Formula; System; Functional; Remark; Result
a-Si₃N₄ with 4.3 NH₂/nm² and 4.3 NH/nm²; "reaction N-H* + Ru(tmm)(CO)3 → N-Ru(CO)3(tmm·H)* (Ru(tmm)(CO)3 = tricarbonyl(trimethylenemethane)ruthenium) at a full inhibitor layer of benzoic acid (bound by PhCOOH + NH2* → C7H5O2* + NH3; 4.3 per nm²), 1.16 nm² cell"; optB88-vdW//r2SCAN+rVV10; "not checked against measurements; from a constrained structure, not a true saddle; its edge-sharing tetrahedra may be unusually reactive; one patch of a glass that a learned potential made; the slab has a lower form"; "E_TS − E(separated reactants) 4.33 eV; barrier height measured from the adsorbed state 5.00 eV; change in transition-state energy due to the inhibitor (inhibited − uninhibited, most favorable site on each) 4.19 eV"
a-SiO₂ (4.1 OH/nm²); "reaction O-H* + MoO2Cl2 → O-MoO2Cl* + HCl at a full inhibitor layer of trimethoxy(propyl)silane (bound by Si(nPr)(OMe)3 + H* → SiC5H13O2* + CH4O; 2.8 per nm²), less one molecule per cell,, 1.45 nm² cell"; rev-vdW-DF2//r2SCAN+rVV10; "not checked against measurements; one patch of a glass that a learned potential made; the slab has a lower form"; "E_TS − E(separated reactants) 0.22 eV; barrier height measured from the adsorbed state 0.88 eV; ΔE_rxn (separated reactants → adsorbed products) -0.46 eV; overall reaction energy, separated reactants to separated products -0.10 eV"